[r2SCAN with half a core hole] a-InGaO (In:Ga = 1:2), O atom (neighbours Ga at 1.85 Å (which has 5 O), Ga at 1.89 Å (5 O), In at 2.28 Å (5 O)), non-defective cell, melt-quench realization 3, spectrum broadened by 1 eV, photon energies calibrated using the experimental ZnO peak (remark: not checked against measurements; a learned potential made the glass): σ_peak (O K-edge absorption, 1st of 3 peaks) = 1.40 Mb, O K-edge absorption cross section at the 2nd of 3 peaks = 1.08 Mb, σ_peak (O K-edge XAS, peak 3 of 3) = 0.56 Mb
[r2SCAN with a full core hole] low-density non-crystalline InGaZnO₄ (mass density 5.53 g/cm³), O atom (neighbours Ga at 1.83 Å (which has 4 O), Ga at 1.85 Å (4 O), Zn at 2.06 Å (4 O)), non-defective cell, melt-quench realization 8, spectrum broadened by 1 eV, photon energies calibrated using the experimental ZnO peak (remark: not checked against measurements; a learned potential made the glass): σ_peak (O K-edge absorption, 1st of 3 peaks) = 1.23 Mb, O K-edge absorption cross section at the 2nd of 3 peaks = 0.92 Mb, σ_peak (O K-edge XAS, peak 3 of 3) = 0.42 Mb